DFT results

Formula, Space group, Case, Functional, Remark, Result
the gas-phase reaction [AlH2Me]2 → 2 AlH2Me, -, -, r2SCAN-D4//PBE0-D3(BJ), not checked against measurements, Δ_dissH(298 K) 157.6 kJ mol⁻¹
NH* on Al/Ni-terminated NiAl(110), -, cell cross-section 0.94 nm^2, optB88-vdW//rev-vdW-DF2, not checked against measurements; the surface itself rearranges, "E_f per adsorbate at 10.7 nm⁻² (average, referenced to NH3(g) and H2(g)) -0.38 eV; E_f per adsorbate at 12.8 nm⁻² (average, referenced to NH3(g) and H2(g)) -0.19 eV"
RhCl(CO)2 adsorbed on the Rh(111) surface, -, -, r2SCAN+rVV10//rev-vdW-DF2, the same calculation in rev-vdW-DF2 missed its lab check on binding energies; the slab's lower magnetic state isn't used, "harmonic ΔG_ads at 200 °C, 10 Pa -2.73 eV; harmonic ΔG_ads at 300 °C, 10 Pa -2.44 eV; harmonic ΔG_ads at 400 °C, 10 Pa -2.16 eV"
single Na adatom on a free-standing h-BN monolayer containing a single N vacancy, -, -, rev-vdW-DF2 on r2SCAN+rVV10 geometries, not checked against measurements, "Ea for penetration of the sheet from above, from the landing site 4.75 eV; bottom-to-top penetration barrier (Eb) from the as-landed adsorbed state 4.75 eV"
monoclinic As2Se3, P21/c, "P on Se's site, on the 4e site with 2 As neighbours at a mean 2.41 Å", HSE06 hybrid DFT, not checked against measurements, (−1/+1) thermodynamic transition level above the valence band edge 0.98 eV; (−1/+1) thermodynamic transition level below the conduction band edge 1.07 eV
gaseous HfH4, -, name: hafnium tetrahydride, CCSD(T)//ωB97X-D3(BJ), not checked against measurements, vertical ionization energy 11.13 eV; AIE (cation rearranges) 8.93 eV; EA (vertical) 0.21 eV; AEA 0.47 eV; vertical electron detachment energy of the anion 0.80 eV
"Si(110), with one H on each top Si atom versus amorphous HfO2 with 6.7 OH per nm²", -, "initial uptake of MoO2Cl2 with no inhibitor, 10 Pa precursor partial pressure", transition-state theory on optB88-vdW//r2SCAN+rVV10 (no better than guessing on published processes), "r2SCAN+rVV10 missed its lab check on sticking probabilities; first steps on ideal surfaces, not a film's selectivity; one patch of a glass that a learned potential made; the limits are for a further step that takes 1 s or no time; this approach missed its lab check on selectivity; uptake on H-terminated Si(110) is rough", lower limit of log10 of the uptake rate on H-terminated Si(110) over that on HfO2 (250 °C) -10.6; lower limit of log10 of the uptake rate on H-terminated Si(110) over that on HfO2 (400 °C) -9.2; lower limit of log10 of the uptake rate on H-terminated Si(110) over that on HfO2 (550 °C) -8.2; upper limit of log10 of the uptake rate on H-terminated Si(110) over that on HfO2 (250 °C) -9; upper limit of log10 of the uptake rate on H-terminated Si(110) over that on HfO2 (400 °C) -8; upper limit of log10 of the uptake rate on H-terminated Si(110) over that on HfO2 (550 °C) -7.2
Cr on Mo's site in free-standing monolayer 2H-MoS2, -, -, HSE06 hybrid DFT, a hybrid suits the metal reservoir poorly; not checked against measurements, charge-neutral formation energy with respect to bcc chromium and bcc molybdenum 1.83 eV
"Ir_3 on the (101) face of α-cristobalite SiO2, single silanol number 4.9 OH/nm²", -, "minimum-energy configuration found, non-reacted with the surface", rev-vdW-DF2, the same calculation in r2SCAN+rVV10 missed its lab check; may include a change of the surface itself; rests on an intact structure that is metastable against reacting with the surface, Eb/n relative to isolated adatoms (positive = attractive) 2.17 eV; energy to remove one atom from the cluster as an isolated adatom 3.39 eV
rock salt magnesium monoxide, -, Co dopant on a Mg site, r2SCAN meta-GGA, -, "on-site magnetic moment of Co in the -1 charge state, integrated over the PAW sphere 1.90 μ_B"
a-TiO2 (4.1 OH/nm²), -, "reaction O-[C5H13O2Si]* + MoO2Cl2 → O-MoOCl2(O[C5H13O2Si])* at a full inhibitor layer of trimethoxy(propyl)silane (bound by Si(nPr)(OMe)3 + H* → SiC5H13O2* + CH4O; 2.0 per nm²), less one molecule per cell,, 1.46 nm² periodic slab, gas held at 10 Pa", transition-state theory on HSE06-D3(BJ)//r2SCAN+rVV10, "not checked against measurements; from a constrained structure, not a true saddle; one patch of a glass that a learned potential made; other bonds change too; the product can fall back, so it assumes a further step that takes 1 s; with estimated vibrations", "log10 of the net rate per site in s⁻¹ at 250 °C, ignoring competing reactions -6.1; log10 of the net rate per site in s⁻¹ at 400 °C, ignoring competing reactions -7.1; log10 of the net rate per site in s⁻¹ at 550 °C, ignoring competing reactions -8.3"
gaseous SeMe2, -, name: dimethylselenium, binary-encounter-Bethe (BEB) theory on Hartree-Fock orbitals with an ωB97M-V threshold, not checked against measurements, "electron-impact ionization rate constant (Maxwellian EEDF, Te = 2 eV) 6e-16 m³/s; electron-impact ionization rate constant (Maxwellian EEDF, Te = 3 eV) 3.6e-15 m³/s; electron-impact ionization rate constant (Maxwellian EEDF, Te = 5 eV) 1.9e-14 m³/s; electron-impact ionization rate constant (Maxwellian EEDF, Te = 10 eV) 8.3e-14 m³/s"
diamond-cubic germanium, -, "substitutional Sn impurity, 1 × 10²⁰ neutral defects per cubic centimeter", HSE06 (partly with r2SCAN force constants) + T-matrix and Boltzmann transport, the same calculation in r2SCAN missed its lab check, lattice thermal conductivity at room temperature with a boundary scattering length of 20 nm 7.83 W/(m·K); lattice thermal conductivity at room temperature with a boundary scattering length of 100 nm 16.4 W/(m·K); lattice thermal conductivity at room temperature with a boundary scattering length of 1000 nm 29.8 W/(m·K)
InGaZnO4 (amorphous), -, "O atom (bonded to 2 In, 1 Ga and 1 Zn; 2.74 Å from the defect) at an O vacancy holding one H (charge -1; as H on metal; the missing O was bonded to 2 Ga and 1 Zn; nearest metals Ga at 1.9 Å, Zn at 2.1 Å, Ga at 2.7 Å, Ga at 3.1 Å and Zn at 3.4 Å)", r2SCAN meta-GGA, "such values missed their lab check; a learned potential made the glass; it may ionize in a larger cell; metals trap two of the electrons, and in HSE06 such forms are almost never as stable as charge +1", C_Q(¹⁷O) -2.45 MHz; asymmetry parameter of the nuclear quadrupole interaction 0.76
bixbyite In2O3, Ia-3, "Cd on In's site, charge -1, on the In site with 6 O at 2.13 to 2.23 Å", r2SCAN meta-GGA, -, mean QTAIM charge q(O) of 2 atoms 2.2 Å from the centre of the defect -1.27 e; mean QTAIM charge q(O) of 4 atoms 2.3 Å from the centre of the defect -1.27 e; mean QTAIM charge q(In) of 6 atoms 3.4 Å from the centre of the defect 1.93 e; mean QTAIM charge q(In) of 3 atoms 3.8 Å from the centre of the defect 1.93 e
CH2CCHCCH* dissociation to CHCCHCCH* + H* on the IrAl(110) surface exposing both Al and Ir, -, -, harmonic transition-state theory on rev-vdW-DF2, this method missed its lab check on barriers, "200 °C forward rate constant, log10(k/s⁻¹) 8.7; 300 °C forward rate constant, log10(k/s⁻¹) 9.4; 400 °C forward rate constant, log10(k/s⁻¹) 10.0; log10 kb (s⁻¹ per site, unit coverages) at 300 °C 6.9; log₁₀ of the surface reaction probability per collision from the gas phase at 300 °C 0.0"
CHCNH2 adsorbed on the Co(0001) surface, -, -, r2SCAN+rVV10//rev-vdW-DF2, the same calculation in rev-vdW-DF2 missed its lab check on binding energies, "harmonic ΔG_ads at 200 °C, 10 Pa -1.96 eV; harmonic ΔG_ads at 300 °C, 10 Pa -1.69 eV; harmonic ΔG_ads at 400 °C, 10 Pa -1.43 eV"
"hydroxylated α-Al2O3(0001), with 15.3 bridging OH per nm²", -, "Zr atom (in C6H18N3Zr; bonded to 3 N, and to 3 O of the surface) of the adsorbed product of the step O-H* + Zr(NMe2)4 → O-Zr(NMe2)3* + HNMe2, coverage 0.73 per nm²", r2SCAN+rVV10, the product may have lower forms, minimum Zr–N bond length 2.09 Å; largest bond length d(Zr–N) 2.16 Å; closest Zr–O contact distance to the surface 2.07 Å; largest Zr(adsorbate)–O(surface) bond distance 2.44 Å; height h above the top non-H atom of the adsorbate-free slab 1.8 Å
layer of adsorbed CHC on Si-terminated ZrSi2(021) (lattice parameters c < a < b), -, cell cross-section 0.92 nm^2, RPBE//rev-vdW-DF2, not checked against measurements, "E_f per adsorbate at 1.1 nm⁻² (average, referenced to CH4(g) and H2(g)) 3.42 eV; E_f per adsorbate at 2.2 nm⁻² (average, referenced to CH4(g) and H2(g)) 3.45 eV; E_f per adsorbate at 3.3 nm⁻² (average, referenced to CH4(g) and H2(g)) 3.49 eV; E_f per adsorbate at 5.5 nm⁻² (average, referenced to CH4(g) and H2(g)) 3.63 eV; E_f per adsorbate at 6.6 nm⁻² (average, referenced to CH4(g) and H2(g)) 3.66 eV"
bare Mo(110), -, "O atom (bonded to C, and to Mo of the surface) of intact adsorbed tricarbonyl(2,3-dimethylbutadiene)ruthenium, coverage 0.89 per nm²", RPBE ΔSCF on r2SCAN+rVV10 geometries, "its lab check passed, but had no case like this; at best metastable, as a reacted form is lower", Fermi-referenced O 1s XPS binding energy calibrated to a single measured peak 530.77 eV
"HfF4 + SiH2Cl2 → Hf(SiHCl2)F3 + HF (silylation, gas phase)", -, -, r2SCAN-D4//ωB97X-D3(BJ), not checked against measurements, enthalpy change of the reaction at 298 K 221.9 kJ mol⁻¹
monocation [Bi(HO2)(OH)(H2O)3]⁺ in water solution, -, "roughly square pyramidal, singlet, ligand bound by 1 O, protonated at O; ligand, in any protonation state: peroxide", ωB97M-V/SMD//B3LYP-D4 with no outer waters, -, E_HOMO -9.783 eV; E(LUMO) (may correspond to a diffuse state) 0.593 eV; solvation energy ΔE_solv in implicit solvent -373.7 kJ mol⁻¹; dipole moment (origin at the center of mass) 9.42 D
CH2CH(ads) → C2H2(ads) + H(ads) on Si-terminated PtSi(011) (axes b < a < c), -, -, harmonic transition-state theory on optB88-vdW//rev-vdW-DF2, the same calculation in rev-vdW-DF2 missed its lab check on barriers, "200 °C forward rate constant, log10(k/s⁻¹) -3.3; 300 °C forward rate constant, log10(k/s⁻¹) -0.7; 400 °C forward rate constant, log10(k/s⁻¹) 1.2; log10 kb (s⁻¹ per site, unit coverages) at 300 °C -0.5"
decomposition of adsorbed HfCl3 to adsorbed HfCl2 and adsorbed Cl on silicon-terminated HfSi(210) (indexed with b < c < a), -, -, optB88-vdW//rev-vdW-DF2, the same calculation in rev-vdW-DF2 missed its lab check, activation barrier relative to the adsorbed reactant 0.85 eV
clean (0001) surface of ruthenium, -, "reaction Hf(NMe2)4 → Hf(NMe2)3* + NMe2* (Hf(NMe2)4 = tetrakis(dimethylamido)hafnium), simulation cell cross-section 1.01 nm²", RPBE//r2SCAN+rVV10, r2SCAN+rVV10 missed its lab check on barriers; crowded by its periodic images, surface reaction barrier starting from the adsorbed state 0.65 eV; apparent barrier (transition state vs. separated reactants) 1.00 eV
2×1 reconstruction of the clean Si(001) surface, -, "reaction BCl3(g) → BCl2* + Cl* (dissociative adsorption; the two halves go to neighbouring atoms of two dimers in one row) at whichever two nearby dimer atoms give the lowest path (bare Si and bare Si), periodic surface cell, 2.36 nm²", r2SCAN+rVV10, "not checked against measurements; a state with two lone dangling bonds may have a lower, spin-polarized form", energy change on going from the separated reactants to the product -2.25 eV
NiSi (nickel monosilicide), Pnma, "(100) surface plane, outer planes as cut: Si/Si/Ni/Ni at depths of 0.0/0.7/1.6/1.7 Å, axes: 5.2 × 3.4 × 5.6 Å", optB88-vdW//rev-vdW-DF2, not checked against measurements, γ_surf (at mid-range chemical potentials) 2.2 J m⁻²
"amorphous mixed oxide of indium, gallium and zinc in the atomic proportions 2:1:1", -, "Zn atom (bonded to 4 O; 3.96 Å from the defect) at interstitial H (charge +1; as a hydroxyl; nearest metals In at 2.6 Å, Ga at 2.6 Å, In at 2.6 Å, Ga at 2.6 Å and In at 2.9 Å)", r2SCAN meta-GGA, "not checked against measurements; a learned potential made the glass; includes a lasting rearrangement of the glass; without the cell's charged background, about 0.2 eV higher per unit of positive charge; with the core hole its sign may differ", "Zn 1s binding energy shift without final-state effects, relative to the Zn average in the defect-free film 0.24 eV; defect-induced initial-state shift in the Zn 1s binding energy of the same atom 0.04 eV"
amorphous InGaO_x (In/Ga = 1/1), -, "Ga atom (bonded to 5 O at 1.88 to 2.07 Å), quenched, defect-free, sample ID 1", r2SCAN with semicore states, such values missed their lab check; a learned potential made the glass, ⁷¹Ga quadrupole coupling C_Q (eQV_zz/h) 17.5 MHz
gas-phase reaction InMe3 + NH3 → InMe2(NH2) + CH4, -, -, transition-state theory on ωB97M(2)//PBE0-D3(BJ), not checked against measurements; the barrier from the reactants' complex may be much higher, log10 of the reaction frequency per molecule (s⁻¹) in 100 Pa of co-reactant at 200 °C -5.6; log10 of the reaction frequency per molecule (s⁻¹) in 100 Pa of co-reactant at 300 °C -4.1; log10 of the reaction frequency per molecule (s⁻¹) in 100 Pa of co-reactant at 400 °C -3.1
Ga2O3 (amorphous), -, "O atom (bonded to 3 Ga; to 4 Ga without the defect; 2.02 Å from the defect) at an O vacancy (charge +2; the missing O was bonded to 3 Ga; nearest metals Ga at 2.2 Å, Ga at 2.3 Å, Ga at 2.7 Å, Ga at 3.3 Å and Ga at 3.8 Å)", r2SCAN meta-GGA, such values missed their lab check; a learned potential made the glass, C_Q(¹⁷O) 4.48 MHz; asymmetry parameter of the nuclear quadrupole interaction 0.35
hydrogenated amorphous carbon (a-C:H) with 36% H (modelled as C96H54), -, "one NH3 molecule, at one cell's lowest site, centred 2.57 Å from the nearest atom of the undisturbed glass, closest contact H to H 2.25 Å, at rest", r2SCAN+rVV10, "the glass is a bond-switching model; for the intact gas, which may also react with the glass", "highest harmonic frequency of the guest (host atoms fixed) 3530 cm⁻¹; harmonic vibrational frequency of the guest's 2nd highest mode with the glass atoms frozen 3510 cm⁻¹; ω_harm of the guest (3rd highest mode, fixed host) 3410 cm⁻¹; 4th highest guest harmonic frequency in the frozen-host approximation 1640 cm⁻¹; 5th highest guest harmonic frequency in the frozen-host approximation 1630 cm⁻¹; 6th highest guest harmonic frequency in the frozen-host approximation 1080 cm⁻¹"